First-principles data

Crystal & Space group & Method & Volume [Å3/atom] \\
\hline
AgDyLa2 & I4/mmm & DFT-PBEsol & 29.1 \\